We ran r²SCAN+U on the (100) surface plane of CoV3O9 (space group C2/c, #15) (on: cation) and found that its energy of adsorption of H2O at a metal or metalloid ion site is -1.15 eV, its energy of adsorption of NH3 at a metal or metalloid ion site is -1.52 eV and its E_ads(H2O) − E_ads(NH3) on a metal or metalloid ion is 0.38 eV. When the (20-1) surface plane of MoB2O6 (space group C2, #5) (on: cation) is calculated with r²SCAN+U, the energy of adsorption of H2O at a metal or metalloid ion site is -0.72 eV. We ran r2SCAN on the (0001) surface plane of Ga3RhO6 (space group R-3, #148) (remark: with the H2O split) and found that its energy of adsorption of H2O at a metal or metalloid ion site is -1.01 eV and its E_ads(H2O) − E_ads(NH3) on a metal or metalloid ion is -0.06 eV. When the (11-2) surface plane of Cu3VO4 (space group C2/c, #15) (on: cation) is calculated with r²SCAN+U, the energy of adsorption of H2O at a metal or metalloid ion site is -0.92 eV, the energy of adsorption of NH3 at a metal or metalloid ion site is -1.35 eV and the E_ads(H2O) − E_ads(NH3) on a metal or metalloid ion is 0.43 eV. We ran r2SCAN on the (112) surface of YRhO3 (space group Pnma) (on: cation) (remark: with the H2O split) and found that its energy of adsorption of H2O at a metal or metalloid ion site is -2.66 eV and its E_ads(H2O) − E_ads(NH3) on a metal or metalloid ion is -0.74 eV. We ran r²SCAN+U on the (20-1) surface plane of RbZn2VMoO8 (space group P2_1/c, #14) (on: cation) and found that its energy of adsorption of H2O at a metal or metalloid ion site is -0.76 eV, its energy of adsorption of NH3 at a metal or metalloid ion site is -1.13 eV and its E_ads(H2O) − E_ads(NH3) on a metal or metalloid ion is 0.37 eV. We ran r²SCAN+U on the (11-2) surface plane of AlIrV2O8 (space group C2/m, #12) (on: cation) and found that its energy of adsorption of H2O at a metal or metalloid ion site is -1.46 eV, its energy of adsorption of NH3 at a metal or metalloid ion site is -2.41 eV and its E_ads(H2O) − E_ads(NH3) on a metal or metalloid ion is 0.95 eV. We ran r2SCAN on the (100) surface of HgTiTeO6 (space group Pna21) and found that its energy of adsorption of H2O at a metal or metalloid ion site is -0.85 eV. We ran r2SCAN on the (0001) surface plane of NdSb5O12 (space group R-3m, #166) (on: cation) (remark: with the H2O split) and found that its energy of adsorption of H2O at a metal or metalloid ion site is -0.77 eV and its E_ads(H2O) − E_ads(NH3) on a metal or metalloid ion is -0.05 eV. When the (0001) surface plane of CdZrO3 (space group R-3, #148) (on: cation) is calculated with r2SCAN, the energy of adsorption of H2O at a metal or metalloid ion site is -0.83 eV, the energy of adsorption of NH3 at a metal or metalloid ion site is -0.98 eV and the E_ads(H2O) − E_ads(NH3) on a metal or metalloid ion is 0.15 eV. We ran r²SCAN+U on the (101) surface plane of V3O4 (space group I4_1md, #109) (on: cation) (remark: with the H2O split) and found that its energy of adsorption of H2O at a metal or metalloid ion site is -2.28 eV and its E_ads(CO) − E_ads(H2O) on a metal or metalloid ion is 1.06 eV. We ran r2SCAN on the (110) surface plane of VP2O7 (space group P-1, #2) and found that its energy of adsorption of H2O at a metal or metalloid ion site is -1.59 eV, its energy of adsorption of NH3 at a metal or metalloid ion site is -1.88 eV and its E_ads(H2O) − E_ads(NH3) on a metal or metalloid ion is 0.29 eV. We ran r²SCAN+U on the (001) surface plane of ZnFe2(SeO4)4 (space group P-1, #2) (on: cation) and found that its energy of adsorption of H2O at a metal or metalloid ion site is -1.00 eV, its energy of adsorption of NH3 at a metal or metalloid ion site is -1.44 eV and its E_ads(H2O) − E_ads(NH3) on a metal or metalloid ion is 0.44 eV. When the (10-10) surface of LiZn2VMoO8 (space group R3) (on: cation) is calculated with r2SCAN, the energy of adsorption of H2O at a metal or metalloid ion site is -1.81 eV, the energy of adsorption of NH3 at a metal or metalloid ion site is -2.30 eV and the E_ads(H2O) − E_ads(NH3) on a metal or metalloid ion is 0.49 eV. When the (010) surface plane of α-TiO is calculated with r²SCAN+U, the energy of adsorption of H2O at a metal or metalloid ion site is -0.63 eV, the energy of adsorption of NH3 at a metal or metalloid ion site is -0.81 eV and the E_ads(H2O) − E_ads(NH3) on a metal or metalloid ion is 0.17 eV. When the (100) surface of RhBO3 (space group Pnma) is calculated with r2SCAN, the energy of adsorption of H2O at a metal or metalloid ion site is -1.80 eV, the energy of adsorption of NH3 at a metal or metalloid ion site is -2.21 eV and the E_ads(H2O) − E_ads(NH3) on a metal or metalloid ion is 0.41 eV. When the (01-12) surface of NiPtO3 (space group R-3) (on: cation, u: Ni 6) is calculated with r²SCAN+U with 6 eV on Ni (remark: with the H2O split), the energy of adsorption of H2O at a metal or metalloid ion site is -1.88 eV. We ran r2SCAN on the (010) surface of AuTaWO6 (space group C2221) (on: cation) and found that its energy of adsorption of H2O at a metal or metalloid ion site is -0.92 eV, its energy of adsorption of NH3 at a metal or metalloid ion site is -1.59 eV and its E_ads(H2O) − E_ads(NH3) on a metal or metalloid ion is 0.68 eV. We ran r2SCAN on the (110) surface plane of CuAlSi2O6 (space group C2/c, #15) (on: cation) and found that its energy of adsorption of H2O at a metal or metalloid ion site is -0.75 eV, its energy of adsorption of NH3 at a metal or metalloid ion site is -0.95 eV and its E_ads(H2O) − E_ads(NH3) on a metal or metalloid ion is 0.20 eV. When the (0001) surface plane of HgMnAs4O12 (space group P-31m, #162) (on: cation) is calculated with r²SCAN+U, the energy of adsorption of H2O at a metal or metalloid ion site is -1.23 eV, the energy of adsorption of NH3 at a metal or metalloid ion site is -1.72 eV and the E_ads(H2O) − E_ads(NH3) on a metal or metalloid ion is 0.49 eV. We ran r²SCAN+U on the (001) surface of Mn35Sb2O40 (space group P-1) (on: cation) (remark: with the H2O split) and found that its energy of adsorption of H2O at a metal or metalloid ion site is -0.73 eV and its E_ads(CO) − E_ads(H2O) on a metal or metalloid ion is 0.42 eV. We ran r²SCAN+U on the (100) surface plane of zircon-type TiSiO4 (on: cation) and found that its energy of adsorption of H2O at a metal or metalloid ion site is -0.91 eV, its energy of adsorption of NH3 at a metal or metalloid ion site is -1.11 eV and its E_ads(H2O) − E_ads(NH3) on a metal or metalloid ion is 0.20 eV. We ran r2SCAN on the (100) surface plane of CuV3O9 (space group C2/c, #15) and found that its energy of adsorption of H2O at a metal or metalloid ion site is -0.90 eV, its energy of adsorption of NH3 at a metal or metalloid ion site is -1.37 eV and its E_ads(H2O) − E_ads(NH3) on a metal or metalloid ion is 0.47 eV. When the (112) surface plane of cristobalite-type BAsO4 (space group I-4, #82) (on: cation) is calculated with r2SCAN, the energy of adsorption of H2O at a metal or metalloid ion site is -1.51 eV, the energy of adsorption of NH3 at a metal or metalloid ion site is -2.08 eV and the E_ads(H2O) − E_ads(NH3) on a metal or metalloid ion is 0.56 eV.